DFT results

r²SCAN+rVV10 gives RbMgI3 (P6_3/mmc, no. 194) a volume per atom of 39.1 A^3/atom.

r²SCAN+rVV10 gives K3Nb(O2)4 (I-42m, no. 121) a total magnetic moment per atom of 0.00 μB/atom.

r2SCAN meta-GGA predicts that Sc2CuZn3 (R-3m, no. 166) has a total magnetic moment per atom of 0.00 μB/atom.

r²SCAN+rVV10 gives InSnTe2 (R-3m, no. 166) a calculated Eg of 0.00 eV.

r²SCAN+rVV10 predicts that CsInSiS4 (I-4, no. 82) has a theoretical density of 3.28 g/cm3 and an E_coh of 3.96 eV atom⁻¹.

r²SCAN+rVV10 gives TlH3S2 (Pmma, no. 51) a volume per atom of 20.4 A^3/atom.

r²SCAN+rVV10 gives LaRh (P2_13, no. 198) a theoretical density of 8.30 g/cm3, an E_hull (compound itself excluded from the hull) of 163 meV atom⁻¹, an E_coh of 5.64 eV atom⁻¹ and a DOS at EF of 0.15 per eV per atom.

r2SCAN meta-GGA predicts that rhombohedral RbGeI3 has an electronic contribution to the dielectric constant of 7.14.